Calculated properties

formula; symmetry; theory; remark; result
LaHfF7; No. 4; r2SCAN meta-GGA; -; "elastic stiffness constant C44 17.9 GPa; elastic stiffness constant C55 18.0 GPa; elastic stiffness constant C66 62.5 GPa; elastic stiffness constant C15 5.1 GPa; elastic stiffness constant C25 8.4 GPa; elastic stiffness constant C35 -6.9 GPa"
AlMoF6; No. 225; r2SCAN+U; "has imaginary modes; without LO-TO splitting"; highest phonon wavenumber at q = 0 (without LO–TO splitting) 702 1/cm